{"compound": "Sn5S2Se2Te", "space_group": "R3m, no. 160", "system": "same cell size and shape as Ge5S2Se2Te", "method": "TM", "density of states within about 0.2 eV of the Fermi energy [states/eV per atom]": 0.186}
{"compound": "lanthanum zinc tin silicide (LaZnSn2Si)", "space_group": "I4mm, no. 107", "method": "HSE06", "density of states within about 0.2 eV of the Fermi energy [states/eV per atom]": 0.357}
{"compound": "CaRu2GeAs", "space_group": "I4mm", "system": "+0.5% biaxial strain in the (100) plane", "method": "HSE06", "density of states within about 0.2 eV of the Fermi energy [states/eV per atom]": 0.380, "elastic strain energy [meV per atom]": 0.627, "average in-plane stress (tensile positive) [GPa]": 1.138}
{"compound": "Zn6TiO8", "space_group": "Fm-3m", "system": "+1.5% uniaxial strain along [111]", "method": "HISS", "theoretical minimum direct band gap [eV]": 4.291}